When polar orthorhombic HfO2 with Si substituting for 6.25% of the cations (clamped to the polar phase's (111) plane at +1% biaxial strain, in its own lowest orientation, one quasi-random Hf30Si2O64 cell) is calculated with r2SCAN+rVV10, the volume per cation site is 33.29 Å³ and the mean in-plane stress (positive if tensile) is 2.4 GPa. When polar orthorhombic (Pca21) Hf0.5Zr0.5O2 with Ca on 3.12% of the cation sites and compensating vacancies on 1.56% of the O sites ((001) film at -3% biaxial strain, one quasi-random Zr16Hf15CaO63 cell) is calculated with r2SCAN+rVV10, the volume per cation site is 32.36 Å³, the mean polar displacement of the anions from their fluorite sites is 0.294 Å and the mean in-plane stress (positive if tensile) is -15.0 GPa. We ran r2SCAN+rVV10 on Ca/W co-substituted Pca2₁ Hf0.5Zr0.5O2 (Ca on 6.25% of cation sites, W on 6.25% of cation sites) (stress-free, one quasi-random Hf14Zr14Ca2W2O64 cell, uniform polarization reversal with the polar and spacer layers swapping roles) and found that its volume per cation site (at the transition state) is 33.85 Å³ and its calculated band gap (at the transition state) is 2.99 eV. When AlN (wurtzite), Gd content 8.33% of cation sites ((0001) film at -3% biaxial strain, one quasi-random Al44Gd4N48 cell) is calculated with r2SCAN+rVV10, the volume per cation site is 21.01 Å³, the c/a ratio is 1.671, the mean internal parameter u is 0.3745 and the mean in-plane stress (positive if tensile) is -13.8 GPa. We ran r2SCAN+rVV10 on polar Pca2₁ orthorhombic HfO2 ((111) film at +1% biaxial strain, uniform polarization reversal with the polar and spacer layers swapping roles) and found that its volume per cation site (at the transition state) is 35.18 Å³ and its calculated band gap (at the transition state) is 5.44 eV. We ran r2SCAN+rVV10 on polar orthorhombic (Pca21) HfO2 with Fe on 12.5% of the cation sites and compensating vacancies on 3.12% of the O sites (stress-free, one quasi-random Hf28Fe4O62 cell, uniform polarization reversal with oxygen crossing the cation planes, through Pbcm) (remark: includes an atom's hop to another site) and found that its volume per cation site (at the transition state) is 32.32 Å³ and its calculated band gap (at the transition state) is 1.60 eV. We ran r2SCAN+rVV10 on polar Pca2₁ orthorhombic ZrO2 ((001) film at +1% biaxial strain, uniform polarization reversal with the polar and spacer layers swapping roles) and found that its volume per cation site (at the transition state) is 34.49 Å³ and its calculated band gap (at the transition state) is 4.72 eV. When wurtzite GaN with Sc on 25% of the cation sites, with the dopants filling whole columns along c (stress-free, Ga36Sc12N48 cell, uniform polarization reversal through the layered hexagonal structure) is calculated with r2SCAN+rVV10, the volume per cation site (at the transition state) is 23.05 Å³, the c/a ratio (at the transition state) is 1.336 and the calculated band gap (at the transition state) is 1.93 eV. We ran r2SCAN+rVV10 on halite-type AlN with chromium replacing 25% of the host cations (stress-free, one quasi-random Al36Cr12N48 cell) (remark: an electronic state is unsure) and found that its volume per cation site is 16.88 Å³ and its net spin moment of the cell (from a start with parallel spins) is 36 μB. We ran r2SCAN+rVV10 on layered hexagonal (held flat) ZnO (clamped to the wurtzite phase's (0001) plane at 0% biaxial strain) and found that its volume per cation site is 21.74 Å³, its c/a ratio is 1.496 and its mean in-plane stress (positive if tensile) is -21.2 GPa. When wurtzite Al0.75Sc0.25N with In on 2.08% of the cation sites (stress-free, one quasi-random Al35Sc12InN48 cell) is calculated with r2SCAN+rVV10, the volume per cation site is 22.63 Å³, the c/a ratio is 1.558 and the mean internal parameter u is 0.3899. When polar orthorhombic (Pca21) HfO2 with Gd on 6.25% of the cation sites, Si on 3.12% of the cation sites and compensating vacancies on 1.56% of the O sites (stress-free, one quasi-random Hf29Gd2SiO63 cell, uniform polarization reversal with oxygen crossing the cation planes, through Pbcm) is calculated with r2SCAN+rVV10 (remark: 4f levels left out), the volume per cation site (at the transition state) is 32.69 Å³ and the calculated band gap (at the transition state) is 4.21 eV.